Calculated properties

Crystal	Space group	Theory	Result
Er2SiO5	P21/c	DFT-r2SCAN	bulk-to-shear modulus ratio 2.44; v_l 5.48 km s⁻¹; shear sound velocity 2.82 km s⁻¹; average sound velocity 3.16 km s⁻¹; Debye temp. 409 K; theoretical minimum κ_L 1.2 W/m-K
Gd(SO4)Cl	P2_1/c	DFT-r2SCAN	maximum integrated spin magnetization within an atomic sphere 6.87 μB; average spin splitting in the highest 1 eV of occupied states 0.004 eV; mean spin-splitting energy over the first 1 eV of the unoccupied bands 0.001 eV; ΔE (lowest non-altermagnetic order minus lowest altermagnetic order) 0.0 meV per magnetic atom
Tl2ZnMnF6	Fm-3m	r2SCAN+U	average Tl Bader charge 0.88 e; average Zn Bader charge 1.51 e; average Mn Bader charge 1.65 e; average F Bader charge -0.82 e
Sr2EuMoO6	P2_1/c	DFT-r2SCAN	bulk-to-shear modulus ratio 2.26; v_l 5.83 km s⁻¹; shear sound velocity 3.08 km s⁻¹; average sound velocity 3.44 km s⁻¹; Debye temp. 421 K; theoretical minimum κ_L 1.1 W/m-K